At the r²SCAN level, a neutral Mg vacancy in MgYSn2 in I4/mmm (36-atom cell) shows a D(E) averaged from about 0.4 eV below to about 0.4 eV above E_F of 0.454 states/eV per atom.

At the PBEsol level, a substitutional Te impurity at the S site in Ag₂CuSbS₄ in I4̄2m (1 out of 16) shows a D(E) averaged from about 0.4 eV below to about 0.4 eV above E_F of 0.305 states/eV per atom.